hexagonal zirconium chromium germanide ZrCrGe (space group P-62m, hexagonal), (10-10) facet, 5.8 Å slab / PBEsol / electronic DOS in a window of about ±0.2 eV centered on the Fermi energy 0.928 states/eV per atom / spin polarization ratio near the Fermi energy -15.07 % / max. atomic spin moment m<sub>s</sub> 2.597 μB
cobalt nickel germanide CoNiGe, (10-10) slab, ~11 Å thick, indexed on the ordered crystal's axes, outermost Co replaced by Ru / r²SCAN / electronic DOS in a window of about ±0.2 eV centered on the Fermi energy 0.646 states/eV per atom / spin polarization ratio near the Fermi energy -33.76 % / max. atomic spin moment m<sub>s</sub> 1.632 μB
tetragonal niobium rhodium indium antimonide Nb<sub>2</sub>Rh<sub>2</sub>InSb (space group I-42d, tetragonal), neutral point defect Rh<sub>In</sub>, cell size N<sub>atoms</sub> = 24 / HSE06 (remark: doubtful: the moment doesn't fit the electron count, so bands are partly filled on this k-mesh) / calculated occupied-unoccupied gap 0.000 eV / net spin magnetisation per cell 2.5 μB / max. atomic spin moment m<sub>s</sub> 1.215 μB
cubic manganese copper sulfide Mn<sub>4</sub>CuS<sub>8</sub> (space group F-43m, cubic), (001) facet, 13.8 Å slab / r²SCAN (remark: not the ground state) / avg. NN distance r<sub>NN</sub> 2.309 Å / height difference between the highest and lowest nuclei in the film 12.46 Å / minimum distance between any two atoms 2.255 Å
rhombohedral potassium bismuth telluride KBiTe<sub>2</sub> (space group R-3m, rhombohedral), (11-20) facet, 4.5 Å slab / r2SCAN+D4 / surface energy per unit area 0.27 J m⁻²
MgCd2Se3 (space group Cm), neutral Cd interstitial, 24-atom cell, from the pure elements / optB86b-vdW (remark: doubtful: it includes the strain energy of another functional's geometry) / defect formation energy 2.41 eV
tetragonal calcium ruthenium arsenide CaRu<sub>2</sub>As<sub>2</sub> (space group I4/mmm, tetragonal) / LDA (VWN) / electronic DOS in a window of about ±0.2 eV centered on the Fermi energy 0.304 states/eV per atom
Ta2NbCo2Cu (space group I4/mmm) / MACE-MPA-0 (machine-learned potential) / S-wave velocity of the polycrystalline material 2.036 km s⁻¹ / Debye temperature Θ<sub>D</sub> from the average sound velocity 280.4 K
CrAl5 (space group C2/c), Pb substituting for Al (next to 9 Al and 3 Cr), 1 in 30 / SOGGA / electronic DOS in a window of about ±0.4 eV centered on the Fermi energy 0.417 states/eV per atom / net spin magnetisation per cell 0.008 μB / max. atomic spin moment m<sub>s</sub> 0.029 μB
tetragonal Sr<sub>5</sub>Mg<sub>4</sub>Zn intermetallic (space group P4/mmm, tetragonal), point defect Al<sub>Zn</sub>, 1 out of 4 / r2SCAN+SOC / electronic DOS in a window of about ±0.4 eV centered on the Fermi energy 0.805 states/eV per atom
CaMgIn (space group Pnma), (001) surface, 8.7 Å film / SCAN+rVV10 / electronic DOS in a window of about ±0.2 eV centered on the Fermi energy 0.874 states/eV per atom
trigonal LuLiSTe (space group P3m1, trigonal), (11-20) facet, 8.2 Å slab / HISS+SOC / E<sub>vac</sub> − E<sub>CBM</sub> 2.63 eV